First-principles data

Within r²SCAN, Na7EuBe8SiO4(AsO4)7 [P1] is found to have a shear modulus of elasticity of 40 GPa and a tensile modulus of 100 GPa. Mg24Sr5Ge18 [Cmmm] was studied in LDA, where its shear modulus of elasticity equals 38 GPa and its tensile modulus equals 92 GPa. Within r²SCAN, Cd6Zr7TcB14O42 [R-3] is found to have a shear modulus of elasticity of 57 GPa and a tensile modulus of 152 GPa. delafossite-type TaCuN2 was studied in r²SCAN, where its shear modulus of elasticity equals 67.1 GPa and its tensile modulus equals 183 GPa. Within r²SCAN, NbHf2LaN4 [R-3m] is found to have a shear modulus of elasticity of 148 GPa and a tensile modulus of 365 GPa. Ir2Os [P4/mmm] was studied in r2SCAN+rVV10, where its shear modulus of elasticity equals 267 GPa and its tensile modulus equals 657 GPa. Al3BaSi [P4/nmm] was studied in r²SCAN, where its shear modulus of elasticity equals 36 GPa and its tensile modulus equals 90 GPa. Pt3Ni2La [P6/mmm] was studied in r²SCAN, where its shear modulus of elasticity equals 79 GPa and its tensile modulus equals 206 GPa.